DFT results

According to HSE, a (100)-oriented NiAl₂ surface (I4/mmm, no. 139) (film 6.0 angstroms in thickness) (remark: doubtful) has a density of states within about 0.2 eV of the Fermi level of 0.369 states/eV per atom. At the GGA-PBEsol level, a substitutional Bi impurity at the Pt site in L12 PtNi₃ (substitution level 1/8) (remark: doubtful) shows a net spin moment of the cell of 15.5 μB. According to HSE, a (010)-oriented slab of Hf₂ZnSi (slab thickness of about 9 Å, indexed in the ordered cell, Zn atoms nearest the surface replaced with Cd) has a calculated band gap of 0.00 eV. At the r²SCAN level, RhPS (P2₁3, no. 198) shows a volume of 15.1 Å³ per atom. According to r²SCAN, MnPt5Ni6 (Cmmm) (remark: doubtful) has a bulk modulus of 216 GPa. According to GGA-PBEsol, Ti5Ge2Si (Fmmm) has a density of states within about 0.4 eV of the Fermi level of 1.036 states/eV per atom. According to GGA-PBEsol, a substitutional Pd impurity at the Ru site in Ru₃Sn₇ (Im3̄m, no. 229) (substitution level 1/12) has a substitution energy of -0.90 eV. At the N12 level, Ba₃SrZr₂S₄Te₄ (Amm2, no. 38) shows a formation energy of -1.59 eV per atom.